According to DFT-PBEsol, a single Co adatom on Ir(111) under 1.5% of biaxial tension (remark: not checked against measurements) has a hopping diffusion barrier in the easiest direction of 0.351 eV.